Computed values

crystal & system & theory & remark & Gibbs free energy of the product complex relative to the separated reactants at 25 °C [kJ/mol] \\
\hline
NH$_{3}$-promoted aqueous-phase hydrolysis of the Ge-Si linkage in the Ge(OH)$_{3}$-SiH$_{3}$ cluster representing SiGe & 3 further explicit waters, etchant at 1 mol/L, associative path & ωB97M-V/SMD//B3LYP-D4 & this method missed its lab check & 12.3 \\
aqueous cleavage of the Si-O bond of Si(OH)-O at a corner of the cube Si8O12, whose other corners bear H (a cluster model of SiO2) by H3PO4 & 3 further explicit waters, etchant at 1 mol/L, associative path & ωB97M-V/C-PCM//B3LYP-D4 & this method missed its lab check & 22.6 \\